WCoGe [Pnma]; BLYP; density of states within about 0.4 eV of the Fermi level 0.699 states/eV per atom